## intermetallic YPdSn in P-62m
r²SCAN results
permittivity at 633 nm (ε1): 4.1
permittivity at 633 nm (ε2): 13

## intermetallic Mg7Pd2Zn2 in C2/m
r²SCAN results
permittivity at 633 nm (ε1): -18
permittivity at 633 nm (ε2): 18

## intermetallic Sc4HfPt5 in P4/mmm
r²SCAN results
permittivity at 633 nm (ε1): -6.7
permittivity at 633 nm (ε2): 7.1

## intermetallic NbW6Mo in P4/mmm
r²SCAN results
permittivity at 633 nm (ε1): 0.81
permittivity at 633 nm (ε2): 27

## La2Pt4AuP3 (lanthanum platinum gold phosphide) in P-4m2
r²SCAN results
permittivity at 633 nm (ε1): 8.9
permittivity at 633 nm (ε2): 15

## intermetallic V3WMo in C2/m
r²SCAN results
permittivity at 633 nm (ε1): -1.2
permittivity at 633 nm (ε2): 27

## intermetallic LaCu2Au4 in I4/mmm
r²SCAN results
permittivity at 633 nm (ε1): -8.4
permittivity at 633 nm (ε2): 14

## HfNbSe4 in C2/m
r2SCAN+rVV10 results
permittivity at 633 nm (ε1): 2.2
permittivity at 633 nm (ε2): 7.9